## amorphous InGaZnO4, O atom (of a hydroxyl; neighbours Ga at 1.95 Å (which has 4 O), In at 2.31 Å (5 O), In at 2.37 Å (5 O); H at 0.983 Å; 0.98 Å from the defect) at interstitial H (charge +1; as a hydroxyl; nearest metals Ga at 2.4 Å, Ga at 2.6 Å, In at 2.7 Å, In at 2.8 Å and In at 2.8 Å)
r²SCAN with half a core hole results
remark: such values missed their lab check; a learned potential made the glass
ΔE_onset (O K-edge XAS, relative to the same atom without the defect): 2.18 eV
O K-edge absorption centroid shift relative to the same atom without the defect: 1.28 eV